Computed values

4H-silicon carbide (P6_3mc, No. 186), O-vacancy pair (O_i–V_Si), 4H polytype, charge +1, spin 1/2, on the hexagonal site of Si, about Cs symmetry, nucleus: Si with 4 C at 1.84 to 1.89 Å, 1.84 Å from the atom with the most spin, mean of 3 alike | HSE06 hybrid DFT (remark: a lower, rearranged state exists; the isotropic part lacks core polarization) | isotropic ²⁹Si hyperfine coupling a: 31.9 MHz | axial ²⁹Si hyperfine coupling b (A∥ = a + 2b): 0.74 MHz
β-silicon nitride (P6_3/m, No. 176), Mn atom occupying a Si lattice site (MnSi), charge -1, spin 2, about Cs symmetry, nucleus: Si with 4 N at 1.70 to 1.74 Å, 2.99 Å from the atom with the most spin | PBEsol on HSE06 geometries (remark: the isotropic part lacks core polarization) | isotropic ²⁹Si hyperfine coupling a: -6.32 MHz | axial ²⁹Si hyperfine coupling b (A∥ = a + 2b): -0.77 MHz
zinc-blende Si0.5Ge0.5, vacancy-C pair (VSi–CSi), an ordered alloy, charge +1, spin 1/2, about Cs symmetry, nucleus: Si with 4 Ge at 2.40 to 2.42 Å, 6.33 Å from the atom with the most spin | r2SCAN on HSE06 geometries (remark: sensitive to the k-mesh; the isotropic part lacks core polarization) | isotropic ²⁹Si hyperfine coupling a: -7.90 MHz | axial ²⁹Si hyperfine coupling b (A∥ = a + 2b): -3.97 MHz
diamond cubic Si (Fd-3m), Zn on Si's site next to Zn on Si's site, charge -1, spin 1/2, about C2h symmetry, nucleus: Si with 4 Si at 2.34 to 2.36 Å, 3.8 Å from the atom with the most spin, mean of 4 alike | r2SCAN on HSE06 geometries (remark: probably depends on the cell's size; the isotropic part lacks core polarization) | isotropic ²⁹Si hyperfine coupling a: -4.97 MHz | axial ²⁹Si hyperfine coupling b (A∥ = a + 2b): -1.83 MHz